Computed values

Within DFT (PBEsol), Ag₄In₃Sn₂Sb (space group P3m1, trigonal) is found to have a density of electronic states g(E) within roughly 0.2 eV on either side of the Fermi level of 0.375 states/eV per atom.

SiC (space group P3m1, trigonal) (under uniaxial strain of +1% in the [11̄00] direction) was studied in DFT (PBEsol), where its lowest photon energy hν with α ≥ 10 μm⁻¹ equals 4.484 eV, its spectral reflectance at 589 nm equals 23.06 %, its optical constant n at 589 nm equals 2.848, its imaginary part of the refractive index at 589 nm equals 0.000, its optical constant n at 193 nm equals 4.059 and its imaginary part of the refractive index at 193 nm equals 2.159. As measured, unstrained SiC (α, 6H, P63mc) has a refractive index of 2.67.